{"formula": "hexagonal ZrWN2", "sg": "P-6, #174", "xc": "PET-OMat-S (machine-learned potential)", "c44 [GPa]": 154.2, "frequency of the highest optical mode at Γ in the computed cell [cm⁻¹]": 651.8, "polycrystalline Poisson's ratio ν (Hill average)": 0.277, "longitudinal wave velocity of the polycrystalline aggregate [km/s]": 6.652, "transverse acoustic velocity v_T in polycrystalline form [km/s]": 3.696, "Debye temperature derived from elastic moduli [K]": 535.6}
{"formula": "Ge5CP6", "case": "sheet", "xc": "PBE", "electron affinity [eV]": 4.8}
{"formula": "WSiC2", "sg": "P3m1", "case": "(11-20) surface, 6.2 Å film", "xc": "PBEsol", "γ_surf [J m⁻²]": 2.2}
{"formula": "monoclinic Sc2TiSiO7", "sg": "Cm, #8", "case": "neutral Cu interstitial, 33-atom cell", "xc": "r²SCAN", "total magnetic moment per cell [μB]": 1, "maximum spin magnetic moment on a single atom [μB]": 0.345}